Calculated properties

According to r²SCAN+rVV10, a neutral O interstitial in Ge8S3Se5 (P1) (32-atom cell, from the pure elements) has a formation enthalpy of -0.66 eV. At the BEEF-vdW level, the point defect V_P⁰ in sigma-nickel diphosphate (44-atom simulation cell, with respect to the elemental phases) (remark: not the ground state; doubtful: it includes the strain energy of another functional's geometry) shows a formation enthalpy of 11.14 eV. According to PET-OMat-S (machine-learned potential), the point defect Ga_Sb⁰ (site 5 of 5) in Ga₄AlSb₅ (Cm) (30-atom simulation cell, with respect to the elemental phases) has a formation enthalpy of 1.18 eV. According to HSE06, the point defect N_P⁰ (site 1 of 2) in In₂Al₂NP₃ (Pmm2) (32-atom simulation cell, with respect to the elemental phases) (remark: doubtful: it includes the strain energy of another functional's geometry) has a formation enthalpy of 0.48 eV. According to r²SCAN+D3(BJ)-ATM, a neutral As vacancy (site 1 of 3) in InGa7P5As3 (Cm) (32-atom cell, from the pure elements) has a formation enthalpy of 3.58 eV. According to PET-MAD-S 1.6 (machine-learned potential), the point defect Te_S⁰ (site 4 of 4) in WSTe (Cm) (24-atom simulation cell, with respect to the elemental phases) (remark: doubtful: it includes the strain energy of another functional's geometry) has a formation enthalpy of 1.27 eV. According to r²SCAN+SOC, a neutral La vacancy in BaMg2LaCo (P4/mmm) (30-atom cell, from the pure elements) (remark: doubtful: it includes the strain energy of another functional's geometry) has a formation enthalpy of 2.10 eV. At the MACE-MPA-0 (machine-learned potential) level, the point defect Hgᵢ⁰ in CdHg₄Zn₃Te₈ (Cmm2) (32-atom simulation cell, with respect to the elemental phases) shows a formation enthalpy of 1.57 eV. According to r²SCAN+rVV10, a neutral Ag-on-Ni antisite (6-fold site) in AgNi5Se8 (I-4m2) (28-atom cell, from the pure elements) has a formation enthalpy of 1.62 eV. At the PBEsol level, the point defect V_O⁰ (next to 2 Al and 1 Sn) in Al₂SnO₅ (Cmcm) (48-atom simulation cell, with respect to the elemental phases) shows a formation enthalpy of 3.77 eV. According to HSE06, the point defect Al_Cu⁰ in Ru₂CuAl₃ (P4/mmm) (24-atom simulation cell, with respect to the elemental phases) (remark: doubtful: it includes the strain energy of another functional's geometry) has a formation enthalpy of 0.39 eV. At the rev-vdW-DF2 level, the point defect Cᵢ⁰ in YScB₄ (P6/mmm) (24-atom simulation cell, with respect to the elemental phases) (remark: doubtful: it includes the strain energy of another functional's geometry) shows a formation enthalpy of 2.13 eV. At the LDA level, the point defect Inᵢ⁰ in InAl₃As₃Sb (R3m) (32-atom simulation cell, with respect to the elemental phases) (remark: doubtful: it includes the strain energy of another functional's geometry) shows a formation enthalpy of 2.28 eV. According to BLYP, the point defect V_Zn⁰ (site 3 of 4) in Mg₃Zn₄S₇ (Cm) (42-atom simulation cell, with respect to the elemental phases) (remark: doubtful: it includes the strain energy of another functional's geometry) has a formation enthalpy of 4.24 eV. According to r²SCAN-L, the point defect V_Cu⁰ in MgZr₄Cu (P4/mmm) (24-atom simulation cell, with respect to the elemental phases) (remark: doubtful: it includes the strain energy of another functional's geometry) has a formation enthalpy of 1.06 eV. According to MACE-MPA-0 (machine-learned potential), a neutral Zn-on-Cr antisite in CrIr2Zn (P4/mmm) (32-atom cell, from the pure elements) has a formation enthalpy of 0.84 eV.